First-principles data

[r2SCAN meta-GGA] B at the coincidence interface of Ru(0001) with Ti(0001), most stable interstitial site, one solute atom per 1.01 nm², matched at 16:13 surface cells, rotated by 13.9°, Ti strained by 2.2% and 2.2% (remark: not checked against measurements; an idealized interface, with no sites tried inside the Ti): segregation energy from an interstitial site in bulk Ru (negative if bound) = -1.60 eV